| Formula | Symmetry | Case | Theory | Remark | Result |
|---|---|---|---|---|---|
| monolayer α-In<sub>2</sub>Se<sub>3</sub> (tetrahedral side up) sliding over monolayer α-In<sub>2</sub>Se<sub>3</sub> (tetrahedral side down) from the AbBcA BaCcB to the AbBcA CbAaC configuration | - | -1% equibiaxial strain, bottom-up stacking notation, uppercase anions | optB86b-vdW | not checked against measurements; a layer's own planes slip at some shifts, so it may keep its form only by symmetry; sensitive to the choice of valence shells | interlayer cohesive energy 20.15 meV Å⁻²; maximum interfacial shear stress between the sliding layers 350 MPa |
| the gas-phase reaction ScCp2(NCO) → ScCp2 + NCO | - | - | CCSD(T)//PBE0-D3(BJ) | not checked against measurements | bond-breaking enthalpy at 298 K 503.4 kJ/mol |
| a-InGaZnO (In:Ga:Zn = 2:1:1) | - | In atom (bonded to 5 O at 2.11 to 2.24 Å) (the lower in coupling of 2 such), defect-free, melt-quenched sample 2 | LAK on r²SCAN geometries | such values missed their lab check, which had only other elements; a learned potential made the glass | ¹¹⁵In quadrupolar coupling constant C_Q -167 MHz |
| alpha-niobium dioxide | - | H on the O site (H<sub>O</sub>), 16f site, 3-fold Nb coordination, ⟨d⟩ = 2.04 Å | HSE06 | - | nearest-neighbor H-Nb distance (charge state +1) 1.93 Å; displacement of H from the lattice site in charge state +1 0.14 Å; nearest-neighbor H-Nb distance (charge state 0) 1.93 Å; displacement of H from the lattice site in charge state 0 0.16 Å; nearest-neighbor H-Nb distance (charge state -1) 1.90 Å; displacement of H from the lattice site in charge state -1 0.18 Å |
| clean copper (111) surface | - | reaction Ru(EtCp)2 → C14H17Ru* + H* (by C-H scission; Ru(EtCp)2 = bis(ethylcyclopentadienyl)ruthenium) at a full inhibitor layer of ethanol (bound by EtOH → C2H5O* + ½ H2; 4.7 per nm²), lateral cell area 1.48 nm², under 10 Pa of gas | transition-state theory on r²SCAN+rVV10 | not checked against measurements; an unconfirmed saddle; assumes that the H is carried off; the inhibitors move aside, over an unknown barrier; with estimated vibrations | log10 of the site-normalized net reaction rate in s⁻¹ at 150 °C, with competing channels neglected -11.4; log10 of the site-normalized net reaction rate in s⁻¹ at 250 °C, with competing channels neglected -9.4; log10 of the site-normalized net reaction rate in s⁻¹ at 350 °C, with competing channels neglected -7.9 |
| periclase (magnesium oxide) | - | P on the O site (P<sub>O</sub>), zero net charge, N↑ − N↓ = 1 | PBEsol (partly with r²SCAN force constants) + T-matrix and Boltzmann transport | the same calculation in r2SCAN missed its lab check; leaves out scattering by the defect's spin or reorientation; the change in the bonds probably reaches beyond the atoms calculated; sensitive to a small gap between the defect's levels | defect concentration at which κ<sub>latt</sub>(300 K) is 10% below its defect-free value 1.1e+19 cm^-3; defect concentration at which κ<sub>latt</sub>(300 K) is 50% below its defect-free value 1.6e+20 cm^-3 |
| adsorbed TaI<sub>5</sub> + adsorbed H → adsorbed TaI<sub>4</sub> + adsorbed HI on Si-terminated TaSi<sub>2</sub>(10-12) | - | - | rev-vdW-DF2 | this method missed its lab check; the barrier may be far too high, as the path may not begin at the reactant's lowest pose; only an estimate, as no saddle converged | E<sub>TS</sub> − E<sub>IS</sub>, with the reactants adsorbed separately as the initial state 2.38 eV |
| gaseous CuOCl | - | - | ωB97X-D3(BJ) | - | total dipole moment 2.12 D |
| β-Si<sub>3</sub>N<sub>4</sub>(0001) with NH<sub>2</sub> and NH coverages of 6.0 and 6.0 nm⁻² | - | band of the bend of CH bonded to two C and Hf (the 4th highest in wavenumber of 5 such; 5 modes per cell) at the reacting site after the step N-H* + Hf(MeCp)2Me(OMe) → N-Hf(MeCp)2(OMe)* + CH4, A<sub>cell</sub> = 1.5 nm² | rev-vdW-DF2 | such values missed their lab check in r2SCAN+rVV10; the product may have lower forms | intensity-weighted centroid of the harmonic frequencies 867 cm⁻¹ |
| cobalt disilicide | - | densely packed step exposing a triangular microfacet (step B) on the (111) facet, CaF2-type, no reconstruction, vicinal (553) with 14.1 Å wide terraces ending in a complete Si-Co-Si trilayer, step one trilayer high, lowest-energy edge (PBEsol, mid-range μ), stoichiometric, minimum edge CN = 6 on Co | PBEsol | rough, as it depends on the slab's thickness; such dipoles came out smaller than the few measured ones | step dipole moment per repeat unit (positive when it reduces the work function) 0.135 D |
| amorphous In-Ga-Zn oxide (In:Ga:Zn = 10:1:1) | - | In atom (bonded to 6 O; to 5 O without the defect; 2.13 Å from the defect) at an O vacancy (charge +2; the missing O was bonded to 2 In and 1 Zn; nearest metals In at 2.1 Å, Zn at 2.2 Å, In at 2.6 Å, In at 3.3 Å and In at 3.4 Å) | LAK on r²SCAN geometries | such values missed their lab check, which had only other elements; a learned potential made the glass | ¹¹⁵In quadrupolar coupling constant C_Q -211 MHz |
| aqueous cleavage of the Si-H bond of Si(SiH3)(CH3)(OH)-H (a cluster model of silicon with carbon) by HF2⁻ | - | explicit solvation by 3 further H2O, 1 mol dm⁻³ etchant, by an associative mechanism | DLPNO-CCSD(T)/CBS//B3LYP-D4 plus ωB97M-V/SMD solvation | this method missed its lab check | Gibbs free energy of association of the separated reactants into the reactant complex at 25 °C 21.9 kJ/mol; Gibbs free energy of the first transition state (Si-F bond formation and 2 H transfers) relative to the separated reactants at 25 °C 66.1 kJ/mol; Gibbs free energy of the intermediate (adduct) relative to the separated reactants at 25 °C 49.6 kJ/mol; free energy of the second transition state (Si–H bond breaking and hydrogen transfer) with respect to the isolated reactants at 25 °C 65.8 kJ/mol; Gibbs free energy of the product complex relative to the separated reactants at 25 °C -74.2 kJ/mol |
| hydroxylated monoclinic ZrO2(-111), with 4.5 bridging OH per nm² | - | reaction O-H* + Mo(C6H6)2 → O-Mo(C6H6)(C6H6·H)*, 1.33 nm² cell, gas at 10 Pa | transition-state theory on HSE06-D3(BJ)//r²SCAN+rVV10 | r2SCAN+rVV10 missed its lab check on sticking probabilities; a lower path may exist; from a constrained structure, not a true saddle; with estimated vibrations | base-10 logarithm of the unimolecular rate constant from the adsorbed state in s⁻¹ at 250 °C -15.7 |
| PF<sub>3</sub> on Si-terminated Mo<sub>3</sub>Si(110) | - | - | r²SCAN+rVV10//rev-vdW-DF2 | the same calculation in rev-vdW-DF2 missed its lab check on binding energies | G<sub>ads</sub> (harmonic), 10 Pa, 200 °C -0.40 eV; G<sub>ads</sub> (harmonic), 10 Pa, 300 °C -0.16 eV; G<sub>ads</sub> (harmonic), 10 Pa, 400 °C 0.09 eV |
| alpha-quartz silica | P3<sub>2</sub>21 | N on the O site next to N on the O site (N<sub>O</sub>–N<sub>O</sub>), charge -1, spin 1/2, about C1 symmetry, nucleus: Si with 2 N at 1.64 to 1.67 Å and 2 O at 1.65 Å, 1.67 Å from the atom with the most spin | PBEsol on HSE06 geometries | HSE06, which gave the structure, may spread the hole too far; the isotropic part lacks core polarization | ²⁹Si isotropic hyperfine coupling constant 34.2 MHz; b(²⁹Si) (A∥ = a + 2b) 0.13 MHz |
| H:Si<sub>0.5</sub>Ge<sub>0.5</sub>(100)-2×1 with both atoms of every dimer singly H-terminated | - | band of the symmetric Hf-N stretch of N bonded to two C and Hf (mixed with the rock of CH3 bonded to N; one mode per cell) at the reacting site after the step Si-H* + Hf(NMe2)4 → Si-Hf(NMe2)3* + HNMe2, A<sub>cell</sub> = 1.2 nm² | PBEsol | one random arrangement of the alloy; the product may have lower forms | mean bond length ⟨r⟩ of the stretching bonds 2.008 Å |